{"compound": "BaSc2S4", "space_group": "Cmcm", "method": "r2SCAN", "EFG tensor eigenvalue V_zz for Ba [×10²¹ V/m²]": -6.11, "electric field gradient asymmetry η at the barium nucleus": 0.70, "absolute value of the nuclear quadrupole coupling constant of barium [MHz]": 34.9, "highest ν_NQR(Ba) [MHz]": 18.8, "EFG tensor eigenvalue V_zz for Sc [×10²¹ V/m²]": -3.09, "electric field gradient asymmetry η at the scandium nucleus": 0.40}
{"compound": "SrCa3Ni2", "space_group": "C2/m", "method": "r²SCAN+rVV10", "closest Ni–Ni contact distance [Å]": 2.30, "minimum Ca–Ni interatomic distance [Å]": 2.81, "minimum Sr–Ni interatomic distance [Å]": 3.03}
{"compound": "TiFeSb", "space_group": "Pnma", "method": "r2SCAN", "EFG tensor eigenvalue V_zz for Sb [×10²¹ V/m²]": 3.15, "electric field gradient asymmetry η at the antimony nucleus": 0.46, "absolute value of the nuclear quadrupole coupling constant of antimony [MHz]": 41.4, "highest ν_NQR(Sb) [MHz]": 12.0}
{"compound": "Sr2LaAg6", "space_group": "P6/mmm", "method": "r2SCAN", "closest Ag–Ag contact distance [Å]": 2.75, "minimum La–Ag interatomic distance [Å]": 3.38, "minimum Sr–Ag interatomic distance [Å]": 3.39}
{"compound": "Ti3Ta2Al3", "space_group": "Immm", "method": "r2SCAN", "G [GPa]": 55.0, "elastic modulus (E) [GPa]": 146, "Poisson's ratio": 0.32, "theoretical density [g/cc]": 7.31, "modulus of hydrostatic compression [GPa]": 138, "A_U": 6.1}
{"compound": "Ca2P2O7 (calcium diphosphate)", "space_group": "C2/m", "method": "r2SCAN", "average electron effective mass [m0]": 0.54}
{"compound": "Sr2FeO3", "space_group": "Immm", "method": "r²SCAN+U", "single-crystal elastic constant C44 [GPa]": 85.9, "single-crystal elastic constant C55 [GPa]": 44.5, "single-crystal elastic constant C66 [GPa]": 48.8}
{"compound": "Na3MnRh2Se6", "space_group": "C2/m", "method": "r2SCAN", "cell volume per atom [Å³ per atom]": 20.7}